formula & space group & method & E$_{f}$ [eV/atom] \\
\hline
GaTlSe$_{2}$ & I4/mcm, no. 140 & HSEsol & -0.65 \\